First-principles data

Within r2SCAN, AuUCsTe$_3$(110) in Cmcm (12.5 Å film) is found to have an ionisation energy of 4.74 eV.
The (100) surface of PtGeS in Pca21 (11.7 Å film) was studied in LDA, where its ionisation energy equals 5.18 eV.
Within r2SCAN, a sheet of Li2HfCl6 is found to have an ionisation energy of 8.53 eV.
Within PBEsol, the (100) surface of Li2RaGeSe4 in I-42m (3.5 Å film) is found to have an ionisation energy of 5.56 eV.
Within PBEsol, In$_2$Sr$_2$O$_5$(100) in C2/m (4.8 Å film) is found to have an ionisation energy of 4.01 eV.
The (001) surface of GaAl4N5 in Immm (14.4 Å film) was studied in HSE06, where its ionisation energy equals 5.24 eV.
The (010) surface of IrSiTe in P21/c (12.5 Å film) was studied in LDA, where its ionisation energy equals 5.14 eV.
Within PBEsol, CdAg$_2$SiSe$_2$Te$_2$(110) in Fmm2 (12.1 Å film) (remark: doubtful: the cells may differ in a second way, such as a distortion that only some of them made, so their differences needn't come from the stated change) is found to have an ionisation energy of 5.48 eV.
Within r2SCAN, Ca$_5$S$_4$Se(100) in C2/m (11.6 Å film) is found to have an ionisation energy of 3.85 eV.
Within r2SCAN, an isolated sheet of RhMnCl$_6$ in C2 (2 layers) is found to have an ionisation energy of 6.83 eV.
Within sX-LDA, the (010) surface of AgInSeTe in Cc (13.3 Å film) is found to have an ionisation energy of 5.99 eV.
Sr$_4$SbBr$_5$(010) in C2/m (9.2 Å film) was studied in HISS, where its ionisation energy equals 4.22 eV.
The (010) surface of ScGaN2 in C2/m (6.2 Å film) was studied in r2SCAN+rVV10 (remark: doubtful: the cells may differ in a second way, such as a distortion that only some of them made, so their differences needn't come from the stated change), where its ionisation energy equals 4.25 eV.
Within TM, CdAg$_2$SiS$_3$Te(010) in Cm (3.9 Å film) is found to have an ionisation energy of 5.48 eV.
Within r2SCAN, Cd$_4$MgS$_5$(100) in I-4m2 (4.1 Å film) is found to have an ionisation energy of 6.27 eV.
CoPS(010) in P2$_1$/c (13.4 Å film) was studied in r2SCAN+rVV10, where its ionisation energy equals 5.16 eV.
The (100) surface of Cd5S3Te2 in Imm2 (6.5 Å film) was studied in HSE06, where its ionisation energy equals 6.16 eV.
KFrCl$_2$(11-20) in R-3m (11.7 Å film) was studied in r2SCAN, where its ionisation energy equals 5.77 eV.
Within HSE06, SrHN(100) in I4mm (9.4 Å film) is found to have an ionisation energy of 2.42 eV.
The (110) surface of MgCN2 in I-42d (15.8 Å film) was studied in r2SCAN (remark: doubtful: the cells may differ in a second way, such as a distortion that only some of them made, so their differences needn't come from the stated change), where its ionisation energy equals 6.58 eV.
Within HSE06, K$_3$BP$_2$(110) in C2/c (18.5 Å film) is found to have an ionisation energy of 3.20 eV.
Within HSE12s, the (001) surface of K2Ag2GeS4 in Fddd (5.2 Å film) is found to have an ionisation energy of 5.75 eV.
Within HSE06, AlIn$_2$As$_3$(110) in C222$_1$ (11.3 Å film) is found to have an ionisation energy of 4.94 eV.
HfCs$_2$Cl$_4$Br$_2$(100) in C2/m (19.1 Å film) was studied in WC, where its ionisation energy equals 6.09 eV.